crystal & case & functional & remark & result \\
\hline
reaction cyclo[C(C(C)(CH2))CHCHC(CO)CHCH]* → cyclo[C(C(C)(CH2))CHCHCCHCH]* + CO* on Ru(10-11) & - & rev-vdW-DF2 & - & C-C distance in the transition state (breaking bond) 1.79 Å; magnitude of the transition state's imaginary frequency (rigid slab) 358 cm-1; net Bader charge on the adsorbate in the transition state -1.33 e; zero-point correction to the forward barrier -0.09 eV \\
CHCCHCHC* fragmentation step giving CCHCHC* + CH* on an W(110) slab & - & rev-vdW-DF2 & - & C-C distance in the transition state (breaking bond) 2.03 Å; magnitude of the transition state's imaginary frequency (rigid slab) 416 cm-1; net Bader charge on the adsorbate in the transition state -2.55 e; zero-point correction to the forward barrier -0.10 eV \\
reaction C2* → 2 C* on Si-terminated IrSi(011) (axes b < a < c) & - & rev-vdW-DF2 & a lower path, on which other bonds change too, may exist & C-C distance in the transition state (breaking bond) 2.38 Å; magnitude of the transition state's imaginary frequency (rigid slab) 304 cm-1; net Bader charge on the adsorbate in the transition state -0.64 e; zero-point correction to the forward barrier -0.08 eV \\
cleavage of CCHCHCHC* into CHCHCHC* and adsorbed carbon on θ-CuAl$_{2}$(001) terminated by Al & - & rev-vdW-DF2 & - & C-C distance in the transition state (breaking bond) 2.26 Å; magnitude of the transition state's imaginary frequency (rigid slab) 199 cm-1; net Bader charge on the adsorbate in the transition state -4.62 e; zero-point correction to the forward barrier -0.06 eV \\
CCHCC(ads) → CCHC(ads) + C(ads) on Rh(211) & - & rev-vdW-DF2 & - & C-C distance in the transition state (breaking bond) 1.96 Å; magnitude of the transition state's imaginary frequency (rigid slab) 560 cm-1; net Bader charge on the adsorbate in the transition state -1.00 e; zero-point correction to the forward barrier -0.05 eV \\
CCHCHCHC* dissociation into CHCHCHC* and C* on the Ru/Si-terminated (110) surface of CsCl-type RuSi & - & rev-vdW-DF2 & - & C-C distance in the transition state (breaking bond) 2.41 Å; magnitude of the transition state's imaginary frequency (rigid slab) 109 cm-1; net Bader charge on the adsorbate in the transition state -2.26 e; zero-point correction to the forward barrier -0.05 eV \\
scission of surface-bound CCHCHCHCCC into surface-bound CCHCHCHC and C2 on the Al/Co termination of CoAl(110) & - & rev-vdW-DF2 & - & C-C distance in the transition state (breaking bond) 1.86 Å; magnitude of the transition state's imaginary frequency (rigid slab) 358 cm-1; net Bader charge on the adsorbate in the transition state -2.82 e; zero-point correction to the forward barrier -0.04 eV \\
carbon-depositing step CCCCC* → CCCC* + C* on mixed aluminum/rhodium-terminated RhAl(110) & - & rev-vdW-DF2 & - & C-C distance in the transition state (breaking bond) 2.13 Å; magnitude of the transition state's imaginary frequency (rigid slab) 330 cm-1; net Bader charge on the adsorbate in the transition state -3.02 e; zero-point correction to the forward barrier -0.05 eV \\
*CH$_{2}$C(C)CH$_{2}$ → *CH$_{2}$CCH$_{2}$ + *C on β-Mo$_{2}$N(001) (Mo/N-terminated) & - & rev-vdW-DF2 & - & C-C distance in the transition state (breaking bond) 2.29 Å; magnitude of the transition state's imaginary frequency (rigid slab) 215 cm-1; net Bader charge on the adsorbate in the transition state -1.70 e; zero-point correction to the forward barrier -0.13 eV \\
fragmentation CH$_{3}$CH(a) → CH$_{3}$(a) + CH(a) on (210)-oriented TiSi with silicon termination (axis convention b < c < a) & - & rev-vdW-DF2 & - & C-C distance in the transition state (breaking bond) 2.21 Å; magnitude of the transition state's imaginary frequency (rigid slab) 418 cm-1; net Bader charge on the adsorbate in the transition state -1.51 e; zero-point correction to the forward barrier -0.11 eV \\
dissociation of adsorbed CHCCHC into 2 adsorbed CHC on Ir(211) & - & rev-vdW-DF2 & - & C-C distance in the transition state (breaking bond) 2.15 Å; magnitude of the transition state's imaginary frequency (rigid slab) 426 cm-1; net Bader charge on the adsorbate in the transition state -0.71 e; zero-point correction to the forward barrier -0.10 eV \\
ring-opening step C6(ring, ad) → C6(chain, ad) at the Mo(110) surface & chain-C6: a chain of bare carbon atoms, ring-C6: a ring of bare carbon atoms & rev-vdW-DF2 & the saddle has no imaginary mode on a rigid slab; the barrier may be too low, as DFT didn't follow the whole path & C-C distance in the transition state (breaking bond) 2.15 Å; net Bader charge on the adsorbate in the transition state -2.96 e; zero-point correction to the forward barrier -0.06 eV \\
elementary step CH$_{3}$C* → CH$_{3}$* + C* on the Ni termination of δ-Ni$_{2}$Si(100) in the b < a < c cell setting & - & rev-vdW-DF2 & - & C-C distance in the transition state (breaking bond) 2.21 Å; magnitude of the transition state's imaginary frequency (rigid slab) 230 cm-1; net Bader charge on the adsorbate in the transition state -1.01 e; zero-point correction to the forward barrier -0.06 eV \\
scission of surface-bound CHCHCHCHCH into surface-bound CHCHCH and C$_{2}$H$_{2}$ on the Ni/Si termination of NiSi(111) & - & rev-vdW-DF2 & - & C-C distance in the transition state (breaking bond) 2.11 Å; magnitude of the transition state's imaginary frequency (rigid slab) 447 cm-1; net Bader charge on the adsorbate in the transition state -2.80 e; zero-point correction to the forward barrier -0.07 eV \\
CHCHO* fragmentation step giving HCO* + CH* on an Cu(111) slab & - & rev-vdW-DF2 & - & C-C distance in the transition state (breaking bond) 2.33 Å; magnitude of the transition state's imaginary frequency (rigid slab) 116 cm-1; net Bader charge on the adsorbate in the transition state -0.83 e; zero-point correction to the forward barrier -0.10 eV \\
the reaction CH3C(C)(CH2)NH2* → CH3C(C)NH2* + CH2* on Co(0001) & - & rev-vdW-DF2 & - & C-C distance in the transition state (breaking bond) 2.03 Å; magnitude of the transition state's imaginary frequency (rigid slab) 276 cm-1; net Bader charge on the adsorbate in the transition state -0.88 e; zero-point correction to the forward barrier -0.07 eV \\
the reaction CHCHCCHCH* → CHCHC* + C2H2* on Si-terminated NiSi2(111) & - & rev-vdW-DF2 & - & C-C distance in the transition state (breaking bond) 2.21 Å; magnitude of the transition state's imaginary frequency (rigid slab) 322 cm-1; net Bader charge on the adsorbate in the transition state -2.87 e; zero-point correction to the forward barrier -0.09 eV \\
dissociation of adsorbed CCHCHCHC to adsorbed CHCHCHC and C on the Al termination of γ-TiAl(110) & - & rev-vdW-DF2 & - & C-C distance in the transition state (breaking bond) 2.37 Å; magnitude of the transition state's imaginary frequency (rigid slab) 225 cm-1; net Bader charge on the adsorbate in the transition state -4.36 e; zero-point correction to the forward barrier -0.06 eV \\
scission of surface-bound CHCHCHCHC into surface-bound CHCHCH and CHC on the Al/Ir termination of IrAl(110) & - & rev-vdW-DF2 & - & C-C distance in the transition state (breaking bond) 2.12 Å; magnitude of the transition state's imaginary frequency (rigid slab) 415 cm-1; net Bader charge on the adsorbate in the transition state -1.17 e; zero-point correction to the forward barrier -0.10 eV \\
reaction C2H4* → 2 CH2* on Si-terminated hexagonal MoSi2(10-11) & - & rev-vdW-DF2 & a much lower path may exist & C-C distance in the transition state (breaking bond) 2.05 Å; magnitude of the transition state's imaginary frequency (rigid slab) 430 cm-1; net Bader charge on the adsorbate in the transition state -1.39 e; zero-point correction to the forward barrier -0.08 eV \\
CH$_{2}$CH dissociation into CH$_{2}$ and CH on the Si-terminated (011) surface of MnP-type RhSi (lattice axes b < a < c) & - & rev-vdW-DF2 & - & C-C distance in the transition state (breaking bond) 2.06 Å; magnitude of the transition state's imaginary frequency (rigid slab) 397 cm-1; net Bader charge on the adsorbate in the transition state -1.51 e; zero-point correction to the forward barrier -0.07 eV \\
reaction cyclo[CCHCHCHCH]* → CHCHCHCHC* on Si-terminated C54-TiSi2(111) & - & rev-vdW-DF2 & - & C-C distance in the transition state (breaking bond) 2.25 Å; magnitude of the transition state's imaginary frequency (rigid slab) 76 cm-1; net Bader charge on the adsorbate in the transition state -2.18 e; zero-point correction to the forward barrier -0.14 eV \\
ring-opening step cyclo[C(CHCH$_{3}$)CHCHCHCH]* → CH$_{3}$CHC(CH)CHCHCH* on the Si-terminated CoSi$_{2}$(111) surface & - & rev-vdW-DF2 & - & C-C distance in the transition state (breaking bond) 2.21 Å; magnitude of the transition state's imaginary frequency (rigid slab) 267 cm-1; net Bader charge on the adsorbate in the transition state -1.62 e; zero-point correction to the forward barrier -0.08 eV \\
cyclo[CCHCHCHCH]* → CHCHCHCCH* on the Hf/N-terminated (100) surface of HfN & - & rev-vdW-DF2 & - & C-C distance in the transition state (breaking bond) 2.31 Å; magnitude of the transition state's imaginary frequency (rigid slab) 225 cm-1; net Bader charge on the adsorbate in the transition state -1.78 e; zero-point correction to the forward barrier -0.14 eV \\